Calculated properties

According to hybrid DFT (HSE06), AgHgPS2O2 (C2) has an avg. NN distance at the Hg site (2 neighbors) of 2.383 angstrom.